| Formula | Space group | Case | Theory | Remark | Result |
|---|---|---|---|---|---|
| InGaZnO4 | - | recoiling O atom, layered, Ga/Zn-ordered structure, axes b < a < c, bonded to 1 Ga and 3 In, 182-atom cell at 0 K, kicked along [-0.93 1 -0.13], 51° from pointing at a bonded neighbour, on a line that passes 0.7 Å from the O atom 3.3 Å ahead | r2SCAN molecular dynamics | not checked against measurements | E$_{stored}$ (relaxed defects, E$_{PKA}$ = 20.6 eV) 5.91 eV |
| WSe2 | - | recoiling W atom, 2H polytype, bonded to 6 Se, 150-atom cell at 0 K, at r2SCAN+rVV10's lattice, kicked along [1 -0.71 -0.29 -0.73], 24° from pointing at a bonded neighbour, on a line that passes 1.0 Å from the Se atom 2.3 Å ahead, one trajectory after a recoil of 27.1 eV | HSE06 on r2SCAN geometries | not checked against measurements | total formation energy of the relaxed residual defects 9.12 eV |
| BN | - | recoiling B atom, hexagonal BN structure, bonded to 3 N, 192-atom cell at 0 K, at r2SCAN+rVV10's lattice, kicked along [-0.46 -0.54 1 -0.4], 46° from pointing at a bonded neighbour, on a line that passes 1.0 Å from the N atom 1.0 Å ahead | r2SCAN molecular dynamics | not checked against measurements | E$_{stored}$ (relaxed defects, E$_{PKA}$ = 24.8 eV) 13.16 eV |
| GaSb | F-43m | recoiling Ga atom, bonded to 4 Sb, 144-atom cell at 0 K, kicked along [-1 1 0.2], 43° from pointing at a bonded neighbour, on a line that passes 0.6 Å from the Ga atom 4.3 Å ahead, one trajectory after a recoil of 7.57 eV | r2SCAN | not checked against measurements | total formation energy of the relaxed residual defects 4.07 eV |
| GaN | P6$_3$mc | recoiling N atom, wurtzite structure, bonded to 4 Ga, 192-atom cell at 0 K, kicked along [-1 0.57 0.43 0.55], 33° from pointing at a bonded neighbour, on a line that passes 1.1 Å from the Ga atom 1.6 Å ahead | r2SCAN molecular dynamics | not checked against measurements | E$_{stored}$ (relaxed defects, E$_{PKA}$ = 17.2 eV) 8.21 eV |
| AlF$_3$ | - | recoiling Al atom, α-AlF3 structure, bonded to 6 F, 176-atom cell at 0 K, kicked along [-0.73 1 -0.27 0.68], 43° from pointing at a bonded neighbour, on a line that passes 0.8 Å from the F atom 3.6 Å ahead, one trajectory after a recoil of 29.7 eV | RPBE on r2SCAN geometries | not checked against measurements | total formation energy of the relaxed residual defects 6.14 eV |
| Si$_2$N$_2$O | - | recoiling Si atom, sinoite structure, axes c < b < a, bonded to 3 N and 1 O, 200-atom cell at 0 K, kicked along [0.4 -1 0.14], 32° from pointing at a bonded neighbour, on a line that passes 0.5 Å from the Si atom 3.0 Å ahead, one trajectory after a recoil of 56.3 eV | r2SCAN | not checked against measurements | total formation energy of the relaxed residual defects 4.91 eV |
| InP | F$\bar{4}$3m | recoiling P atom, bonded to 4 In, 144-atom cell at 0 K, kicked along [0.75 0.4 1], 54° from pointing at a bonded neighbour, on a line that passes 1.4 Å from the P atom 3.9 Å ahead, one trajectory after a recoil of 10.9 eV | RPBE on r2SCAN geometries | not checked against measurements | total formation energy of the relaxed residual defects 2.88 eV |